Computed values

Calculations on a C atom (in C4H10Ga; bonded to 2 H, C and Ga; one of 2 alike) of the adsorbed product of the step O-H* + GaEt3 → O-GaEt2* + C2H6 on α-cristobalite SiO2(101) surface with 4.9 single silanol groups per nm² (coverage 0.61 per nm²) with PBEsol ΔSCF on r²SCAN+rVV10 geometries (remark: its lab check passed, but had no case like this; the product may have lower forms) yield a core-level C 1s binding energy (from the vacuum level of the adsorbate-free surface, calibrated to one measured line) of 289.22 eV.